* cubic AgPd5Te8(111) [F-43m, cubic]: r2SCAN surface energy per unit area 0.4 J m-2
* face-centered cubic Ru: r2SCAN net magnetic moment μ 0.0 Bohr magnetons per atom